Computed values

Calculations on an O-vacancy defect with NH added, near the a-HfO2/a-In2O3 heterointerface (z = 2.4 Å into amorphous In2O3, with z = 0 at interface 1) with HISS (remark: one site in one model; shallow levels aren't counted; the passivant doesn't stay bonded at the defect; the defect moves or rebonds away from this site; includes a wider rearrangement of the stack; a more oxidized form may be more stable) yield a stable charge with the Fermi level at the VBM of amorphous In2O3 of 6 e.